crystal & symmetry & method & magnetic moment [Bohr magnetons per atom] \\
\hline
MnAl2Te4 & I-4 & r2SCAN+rVV10 & 0.00 \\
Cs$_3$RbKI$_5$ & #160 & r2SCAN+rVV10 & 0.00 \\
Cd(OH)Cl & #186 & r2SCAN+rVV10 & 0.00 \\
Cs$_2$TlAgF$_6$ & #225 & DFT-r2SCAN & 0.00 \\
moëloite (Pb$_6$Sb$_6$S$_{17}$) & - & DFT-r2SCAN & 0.00 \\
LiCuMgTe2 & P3m1 & r2SCAN+rVV10 & 0.00 \\
LaOBr & #129 & DFT-r2SCAN & 0.00 \\
NaTlO & #156 & DFT-r2SCAN & 0.00 \\
Ta$_3$O$_7$F & #51 & r2SCAN+rVV10 & 0.00 \\
LaBiSe & #129 & DFT-r2SCAN & 0.00 \\
LaNi$_4$Si & #187 & DFT-r2SCAN & 0.00 \\
Hf$_2$TiCS$_2$ & #160 & DFT-r2SCAN & 0.00 \\
KLiSn$_4$Te$_5$ & #82 & DFT-PBE & 0.00 \\
Na$_5$LuW$_4$O$_{16}$ & #88 & DFT-r2SCAN & 0.00 \\
YAl3O6 & C2/m & DFT-r2SCAN & 0.00 \\
Tl$_3$BaInI$_6$ & #161 & r2SCAN+rVV10 & 0.00 \\